Formula	Space group	Case	Method	Remark	Result
isolated system of one neutral rubidium atom and one neutral cesium atom	-	lowest-energy electronic solution found, head-on encounter, energy as E_CM	scalar-relativistic MP2	not checked against measurements	distance of closest approach at 1 eV 2.828 Å; distance of closest approach at 3 eV 2.458 Å; distance of closest approach at 10 eV 2.054 Å; distance of closest approach at 30 eV 1.688 Å; distance of closest approach at 100 eV 1.299 Å; distance of closest approach at 300 eV 0.976 Å
hafnium zirconate	Pc	Mg incorporated on the Hf sublattice, polar orthorhombic phase, Hf and Zr in alternate (001) planes, charge -1, spin 1/2, about C1 symmetry, nucleus: Mg with 6 O at 2.10 to 2.21 Å, part of the defect, 2.11 Å from the atom with the most spin	PBEsol on HSE06 geometries	-	e²qQ/h for ²⁵Mg 4.87 MHz; Voronoi spin population of the atom -0.004 electrons
first TS on the Ta–O cleavage pathway for F⁻ attack on the Ta2O5 model cluster TaO(OH)2-OTaO(OH)2 in aqueous solution	-	3 further explicit waters, etchant at 1 mol/L, a path on which the metal first binds the new group; at this point: Ta-F forms	B3LYP-D4/C-PCM	-	Ta–O distance to the leaving group 1.930 Å; absolute value of the imaginary frequency 95 cm^-1; interatomic distance r(Ta-F) for the developing bond 2.867 Å; attack angle relative to the bond to the leaving group 75 °
the reaction CH2CO* + O* → CHCO* + OH* on Pt(111)	-	-	harmonic transition-state theory on optB88-vdW//rev-vdW-DF2	the same calculation in rev-vdW-DF2 missed its lab check on barriers	log10 of the site-normalized forward rate constant in s⁻¹ at unit coverages, 200 °C 0.6; log10 of the site-normalized forward rate constant in s⁻¹ at unit coverages, 300 °C 2.8; log10 of the site-normalized forward rate constant in s⁻¹ at unit coverages, 400 °C 4.3; log10 of the backward rate constant in site⁻¹ s⁻¹ at 300 °C and unit coverages 2.9
CHCCH/W(110)	-	-	rev-vdW-DF2	-	Bader charge on the adsorbate (net) -1.81 e; work-function difference between the surface with and without the adsorbate, one adsorbate per 1.14 nm² -0.33 eV; ω_max of the adsorbate (harmonic) 2983 cm^-1
α-cristobalite SiO2(101) with 4.9 single Si-OH groups per nm²	-	reaction O-MoOCl3* + H2O + H2O → O-MoOCl2(OH)* + HCl + H2O (co-reactant's ligand exchange; following O-H* + MoOCl4 → O-MoOCl3* + HCl; the grafted Mo is bonded to one O of the surface), surface supercell of 1.63 nm²	HSE06-D3(BJ)//r2SCAN+rVV10	not checked against measurements	pre-reaction co-adsorption energy of both molecules, negative for binding -1.38 eV; reaction energy after desorption of the gaseous product, relative to the separated reactants 0.32 eV; energy of the separated products relative to the separated reactants, at the best site found -0.04 eV
180° domain wall on the (31-40) plane in wurtzite AlN	-	IDB* wall with one kink per 3.5 unit cells, moving by kink propagation, -1% biaxial strain in the basal plane	r2SCAN	not checked against measurements	γ_DW 285.2 mJ/m²; Peierls barrier of the domain wall per unit area 163.4 mJ/m²; polarization difference across the domain wall 278.8 μC cm⁻²
gas-phase reaction AlF3(NHMe2) → AlF3 + HNMe2	-	-	ωB97M-V//PBE0-D3(BJ)	this method missed its lab check	bond dissociation enthalpy at 298 K 187.5 kJ mol⁻¹; Gibbs energy change on reaction at 298 K and 1 bar 140 kJ mol⁻¹; Gibbs energy change on reaction at 500 K and 1 bar 107 kJ mol⁻¹; Gibbs energy change on reaction at 700 K and 1 bar 75 kJ mol⁻¹
lone Ni adatom on a suspended 1H-MoS2 sheet, one layer thick, strained 6% in biaxial tension, with two nearest S vacancies on opposite surfaces	-	-	HSE06+rVV10 on r2SCAN+rVV10 geometries	not checked against measurements; the saddle is unconfirmed; a lower path may be missing; leaving the opening costs more	E_b for penetration through the sheet, from the landing site 0.00 eV
oxygen vacancy (V_O) in amorphous indium zinc oxide with In:Zn = 1:3	-	N = 153 atoms, sample 7, E_F − E_CBM = 0, with respect to ½O2	r2SCAN	a learned potential made the glass; not checked against measurements; corrected for the glass's own relaxation	ΔE_f(min) + ΔE_m(long-range) for charge state +2 2.17 eV
tetragonal KNbO3(001) thin film (space group P4mm) with palladium (001) top and bottom electrodes shorted together	-	17 cation planes thick, ending in NbO2, fcc Pd strained to fit the film, abrupt single-domain model, planes counted from the interface that the polarization points away from	r2SCAN+rVV10	not checked against measurements	out-of-plane polar offset Δz(cation–anion) at cation plane 13 0.11 Å; out-of-plane polar offset Δz(cation–anion) at cation plane 14 0.06 Å; out-of-plane polar offset Δz(cation–anion) at cation plane 15 0.09 Å; out-of-plane polar offset Δz(cation–anion) at cation plane 16 0.02 Å; out-of-plane polar offset Δz(cation–anion) at cation plane 17 0.12 Å
titanium diantimonide	I4/mcm	r²SCAN geometry	r2SCAN + spin-orbit coupling	-	ρ₀λ product along a (constant mean free path approximation) 80.4 ×10⁻¹⁶ Ω m²; ρλ along the c axis at constant λ 59.6 ×10⁻¹⁶ Ω m²; ρ·λ (constant-MFP model, with ρ taken as 3/Tr σ) 72.0 ×10⁻¹⁶ Ω m²